First-principles data

- α-cristobalite SiO2(101) with a single-silanol density of 4.9 nm⁻², band of the bend of OH bonded to Si (mixed with the Si-O stretch of OH bonded to Si; motion of the slab's own bonds; the highest in wavenumber of 3 such; one mode per cell) at the reacting site after the step Ta-O-H* + HfCl4 → Ta-O-HfCl3* + HCl (earlier: TaCl5 binds at O-H and loses Cl as HCl, then H2O replaces the grafted group's Cl with OH, releasing HCl (four times)), cell area 1.6 nm²: r2SCAN+rVV10 (remark: not checked against measurements; the product may have lower forms) infrared intensity (per cell, field normal to the surface) 4.6 km/mol